crystal	space group	system	theory	remark	result
tetragonal Ca4K2RbCsP4	No. 107	-	DFT-HSE06	-	mass per unit volume 2.449 g/cm³; average distance from each atom to its closest neighbor 3.054 angstrom; cell parameter a 7.145 angstrom; lattice constant c 15.43 angstrom; average distance from the P site to its 4 nearest neighbors 2.891 angstrom
C10H8BrN3O2	P21/m	-2% biaxial strain in the (001) plane	evGW@r2SCAN	-	calculated E_gap 5.5 eV
Ag4AlGa3S8	C2	-	DFT-HSE06	-	calculated E_gap 2.5 eV
hexagonal LaGe	No. 194	B4-type starting model	BEEF-vdW	doubtful: it includes the strain energy of another functional's geometry	E_f -0.3 eV per atom